crystal & system & method & remark & segregation energy from its most stable site in bulk Rh (negative if bound) (most stable site) [eV] \\
\hline
C at the Σ9 (221)[1-10] symmetric tilt grain boundary in fcc Rh & 1.15 at/nm² of solute & DFT (PBEsol) & the same calculation in r2SCAN missed its lab check & -0.65 \\